DFT results

According to r²SCAN+rVV10, CdBa2As2 in Cmc21 has a Bader partial charge averaged over Ba sites of 1.30 e, a Bader partial charge averaged over Cd sites of 0.29 e and a Bader partial charge averaged over As sites of -1.45 e.